Simulation summary

r2SCAN+rVV10 gives a lone Ta ad-atom on Zn(0001) a distance to the nearest Zn atom (at the easiest hop's saddle) of 2.58 Å, a height above the clean surface's outermost atom (at the easiest hop's saddle) of 1.92 Å, a Bader charge (at the easiest hop's saddle) of 0.36 e and a magnitude of its Hirshfeld spin moment (at the easiest hop's saddle) of 1.96 μB.